First-principles data

AuTeSe4 [#12] by r2SCAN+rVV10 => gold 5d density of states at the Fermi energy per eV per gold atom 0.36, tellurium 5s density of states at the Fermi energy per eV per tellurium atom 0.026, tellurium 5p density of states at the Fermi energy per eV per tellurium atom 0.23, selenium 4p density of states at the Fermi energy per eV per selenium atom 0.41
intermetallic Ti2Cu4GaAl [#123] by r2SCAN => plasma energy 4.60 eV, root-mean-square Fermi velocity 5.20 ×10⁵ m/s, ρλ 12.4 ×10⁻¹⁶ Ω m², minimum plasma energy ħω_p 4.48 eV, highest plasma frequency ω_p in any direction 4.84 eV, ρλ product along the best axis 11.4 ×10⁻¹⁶ Ω m²
SrAgScTe3 [P21/m] by r2SCAN+rVV10 => b-axis hole effective mass 0.19 m_e, m_h at 20° to the (100) plane normal 0.84 m_e, effective mass of holes at an angle of 14° to [10−1] 1.8 m_e
CsTl2Bi2Cl9 [P-3m1] by r2SCAN+rVV10 shifted to the HSE06 gap => optical absorption edge at 1 μm⁻¹ (direct transitions only) 3.83 eV, theoretical optical absorption onset relative to E_g 0.14 eV, optical absorption edge at 10 μm⁻¹ (direct transitions only) 4.03 eV, α at 589 nm (direct transitions only) 0.00 per μm, ideal solar cell efficiency η (thickness L = 0.5 μm, direct absorption) 0.2 %
CaMg6NiO8 (calcium magnesium nickel oxide) [#123] by r2SCAN+U => formation energy relative to the convex hull 78 meV per atom, density 3.90 g/cm3
La2MgN (lanthanum magnesium nitride) [#160] by r2SCAN+rVV10 => interband ε_2 at 0.5 eV 76, interband ε_2 at 0.75 eV 49, interband ε_2 at 1 eV 31, interband ε_2 at 1.25 eV 30, interband ε_2 at 1.5 eV 21, interband ε_2 at 2 eV 9.6
K4Sr2SiP4 [#9] by r2SCAN+rVV10 => enthalpy of formation -0.81 eV/atom
intermetallic V6RuIr5 [#10] by r2SCAN => density of states at the Fermi energy including spin-orbit interaction 0.84 per eV per atom, cohesive energy per atom with spin-orbit coupling (SOC) 5.99 eV/atom